Zn5In2S8 (I-4m2), uniaxially strained by +1.6% along [110], zero transverse strain | DFT (r2SCAN) | electron effective mass m* 0.20 mₑ
Sn3GeTe4 (P2/c), -1.5% uniaxial strain along [001] | MACE-MPA-0 (machine-learned potential) | average volume per atom 31.1 Å³/atom
MgYRh2Sn2 (P-3m1) | DFT (LDA) | calculated bandgap energy 0.00 eV
Ta3Ir2PdGaAl2 (Amm2) | DFT-PBEsol | ΔHf -0.56 eV per atom
ZrSnSe2Te2 (P-3m1), (0001) biaxial strain, ε = -1.5% | DFT (LDA) | calculated bandgap energy 0.00 eV
Tl2RuCl2Br4 (C2/m), -2.25% biaxial strain parallel to (010), zero out-of-plane strain | DFT (r2SCAN) | mean nearest-neighbour distance 2.608 angstrom | shortest Ru–neighbor distance in the first coordination shell 2.290 angstrom | d_max from Ru to its first coordination shell 2.502 angstrom
Sr3SnSe (Pm-3m) | GAM | longitudinal wave speed cL in a polycrystal 3.561 km/s | shear sound speed (polycrystalline) 2.137 km/s | θD^el 203.2 K
Se (C2221), -3% [010] uniaxial strain | HSE06+D3(BJ) | calculated bandgap energy 1.64 eV [observed: unstrained Se (P3121): band gap 1.74 eV]